According to DFT (r2SCAN), an In atom (bonded to 5 O at 2.05 to 2.36 Å) in amorphous In-Zn oxide (In:Zn = 1:1) (defect-free, quenched sample 4) (remark: such values missed their lab check, which had only other elements; a learned potential made the glass) has a ¹¹⁵In NQCC (C_Q) of 274 MHz and an EFG asymmetry parameter η of 0.50.
According to DFT (r2SCAN), an In atom (neighbours O at 2.06, 2.08, 2.18 and 2.36 Å; H at 1.73 Å; nearest metal Zn at 2.93 Å; 1.73 Å from the defect) at an O vacancy holding two H (charge 0; as two H on metals; the missing O was bonded to 2 In and 1 Zn; nearest metals In at 2.0 Å, Zn at 2.3 Å, In at 2.4 Å, Ga at 2.8 Å and Ga at 3.4 Å) in amorphous mixed oxide of indium, gallium and zinc in the atomic proportions 3:2:1 (remark: not checked against measurements; a learned potential made the glass; with the core hole its sign may differ) has an initial-state chemical shift of the In 1s binding energy from its mean in the defect-free film of 0.01 eV and a change in the atom's initial-state In 1s binding energy on introducing the defect of 0.40 eV.
According to LDA on r2SCAN geometries, shear displacement of 1/3[-12-10] across the (10-10) slip plane in hexagonal CdS (P6_3mc) (glide plane in the 2.40 Å interlayer gap) (remark: not checked against measurements) has an unstable stacking fault energy γ_usf with relaxation only normal to the slip plane of 585 mJ/m².
According to ωB97X-D3(BJ), gaseous SiMe3(NHSiMe3)⁺ (doublet, cation of: hexamethyldisilazane (HMDS)) has a smallest silicon–carbon internuclear separation (central atom to ligand) of 1.852 Å, a max. central atom-ligand distance d(Si-C) of 1.859 Å, a distance from central Si to ligand N of 1.838 Å, a C-Si-C angle (at the central atom) of 114 degrees, a smallest C-Si-N angle (at the central atom) of 102 degrees and a largest C-Si-N angle (at the central atom) of 106 degrees.
According to LAK on r2SCAN geometries, bulk ZnO (P63mc) in which lanthanum occupies 6.25% of the zinc positions (impurity density 2.6×10²¹ cm⁻³) (neutral dopants in a periodic supercell, undoped r2SCAN lattice parameters, without SOC) (remark: not checked against measurements) has a Fermi energy referenced to the CBM (RBA, dopant-free host, same electron density) of 1.737 eV and a g(E_F) of the undoped host in the rigid-band model at equal electron concentration of 3.3e+21 per eV per cm³.
According to r2SCAN+rVV10//rev-vdW-DF2, SiCl3F adsorbed on Ni-terminated δ-Ni2Si(100) (axes b < a < c) (remark: the same calculation in rev-vdW-DF2 missed its lab check) has a ΔE_ads (negative for stable adsorption) of -1.09 eV and a ΔE_f [HF(g)/SiH4(g)/HCl(g)/H2(g) reference] of -4.95 eV.
At the LDA on r2SCAN+rVV10 geometries level, a free-standing (110) film of 8 cation layers cut from cubic (fluorite, Fm-3m) CeO2 (with 1 H2O taken up on each face per 42 Å² cell) (remark: not checked against measurements; sensitive to the arrangement of H) shows an absolute vacuum-level difference between the two surfaces of 0.05 eV.
According to DFT-PBEsol, wurtzite Al0.67Sc0.33N with B on 8.33% of the cation sites ((0001) film at -1% biaxial strain, one quasi-random Al28Sc16B4N48 cell) (remark: not checked against measurements) has a √(C_33^D/ρ) of 7.89 km s⁻¹.